Computed values

Crystal, Space group, System, Functional, Result
RhPtNiGa intermetallic, F-43m, "(1 1 0)-oriented surface, film 4.2 angstroms in thickness", N12, density of electronic states g(E) within roughly 0.2 eV on either side of the Fermi level 1.346 states/eV per atom; spin polarisation in the vicinity of the Fermi level -45.28 %; maximum local spin moment 0.572 μB
(0 1 0) ordered Zr0.5Ti0.5PtSi surface, Pmc21, film 7.4 angstroms in thickness, DFT-HSE06, density of electronic states g(E) within roughly 0.2 eV on either side of the Fermi level 0.500 states/eV per atom